{"compound": "H⁻ + B(NH2)⁺ ion-pair channel of gas-phase BH(NH2) under electron impact", "method": "ωB97M-V//ωB97X-D3(BJ)", "remark": "not checked against measurements", "thermodynamic energy threshold E_thr at 0 K [eV]": 11.12}
{"compound": "[TiF2(H2O)4]⁺(aq) + F⁻(aq) ⇌ [TiF3(H2O)3](aq) + H2O", "method": "PBE0-D3(BJ)/SMD//B3LYP-D4 with no outer waters", "remark": "the same calculation in ωB97M-V/SMD missed its lab check; the method's mean absolute error on like measurements is 8.8 log units", "log K for binding at 25 °C": 16.5}
{"compound": "clean Ru(0001)", "system": "reaction Ti(NMe2)4 → C8H23N4Ti* + H* (by C-H scission; Ti(NMe2)4 = tetrakis(dimethylamido)titanium) at a full inhibitor layer of bis(dimethylamino)dimethylsilane (bound by SiMe2(NMe2)2 → SiC6H17N2* + ½ H2; 1.9 per nm²), surface cell area 1.57 nm², p = 10 Pa", "method": "transition-state theory on optB88-vdW//r2SCAN+rVV10", "remark": "not checked against measurements; the inhibitors move aside, over an unknown barrier; with estimated vibrations", "Arrhenius activation energy at 250 °C, relative to the adsorbed state [eV]": 1.16, "decadic logarithm of the rate coefficient in s⁻¹ for reaction out of the adsorbed state at 250 °C": -3.0, "log10 kr (reverse reaction, kr in s⁻¹) at 250 °C": 9.2, "log10 of the reaction probability at 250 °C": -14.9}
{"compound": "β-Si3N4(0001) surface terminated with 6.0 NH2 and 6.0 NH per nm²", "system": "band of the N-H stretch of weakly hydrogen-bonded NH bonded to two Si (mixed with the N-H stretch of hydrogen-bonded NH bonded to two Si; one mode per cell) at the reacting site after the step Mo(CO)6 → Mo(CO)5* + CO, 1.5 nm² supercell", "method": "PBEsol", "remark": "not checked against measurements; the product may have lower forms", "surface-normal component of the infrared intensity per cell [km/mol]": 6.6}